First-principles data

crystal  symmetry  system  theory  remark  result
trigonal SrPtIn  P31m, No. 157  -  PBEsol  -  density of states within about 0.4 eV of the Fermi level 0.503 states/eV per atom
tetragonal Au4InSnSb2  I4/mmm, No. 139  silver substitutional on gold (Ag_Au) (next to 2 In, 2 Sb and 2 Sn), 1/16 substitution  HISS  -  density of states within about 0.4 eV of the Fermi level 0.396 states/eV per atom
CdI2-type hafnium ditelluride  -  nickel substitutional on hafnium (Ni_Hf), 1/9 substitution  HSEsol  -  density of states within about 0.4 eV of the Fermi level 0.225 states/eV per atom
tetragonal Mg4GaSn3  P4/mmm, No. 123  neutral gallium-on-magnesium antisite (Ga_Mg) (13-fold site), 32-site supercell  HSE06  doubtful  density of states within about 0.4 eV of the Fermi level 0.389 states/eV per atom
Nb2C  Pnma  Cr substituting for Nb (site 2 of 2), 1 in 16  HISS  -  density of states within about 0.4 eV of the Fermi level 0.221 states/eV per atom
tetragonal Zr2InAl  I4/mmm, No. 139  silicon substitutional on aluminum (Si_Al), 1/8 substitution  HSEsol  -  density of states within about 0.4 eV of the Fermi level 0.487 states/eV per atom
WCrO4  Cmmm  -  mBEEF  not the ground state  density of states within about 0.4 eV of the Fermi level 0.192 states/eV per atom; spin polarisation near the Fermi level 27.65 %; largest spin moment on one atom 2.941 μB
monoclinic W3Pt11  Pm, No. 6  neutral platinum vacancy (V_Pt) (site 2 of 6), 28-site supercell  r²SCAN  -  density of states within about 0.4 eV of the Fermi level 0.662 states/eV per atom
orthorhombic Ca3Cu2O5  Immm, No. 71  fluorine substitutional on oxygen (F_O) (site 3 of 3), 20% F doping  HSE06  doubtful  density of states within about 0.4 eV of the Fermi level 0.068 states/eV per atom
tetragonal La2Rh4ZnGe3  P-4m2, No. 115  neutral lanthanum vacancy (V_La), 30-site supercell  PBEsol  -  density of states within about 0.4 eV of the Fermi level 0.553 states/eV per atom
tetragonal Nb5Se4  I4/m, No. 87  -  HISS  -  density of states within about 0.4 eV of the Fermi level 0.370 states/eV per atom
rhombohedral La2CoIr3  R-3m, No. 166  -  r2SCAN+rVV10  -  density of states within about 0.4 eV of the Fermi level 0.877 states/eV per atom
cubic RhPtCuAl  F-43m, No. 216  iridium substitutional on platinum (Ir_Pt), 1/8 substitution  HSE06  -  density of states within about 0.4 eV of the Fermi level 0.294 states/eV per atom
cubic Ru3Ge7  Im-3m, No. 229  neutral germanium vacancy (V_Ge) (7-fold site), 40-site supercell  PBEsol  -  density of states within about 0.4 eV of the Fermi level 0.406 states/eV per atom
TaCoSi  Pnma  Ti substituting for Ta, 1 in 8  HSEsol  -  density of states within about 0.4 eV of the Fermi level 0.253 states/eV per atom
orthorhombic TiCoGe  Pnma, No. 62  silicon substitutional on germanium (Si_Ge), 1/8 substitution  r2SCAN+SOC  -  density of states within about 0.4 eV of the Fermi level 0.705 states/eV per atom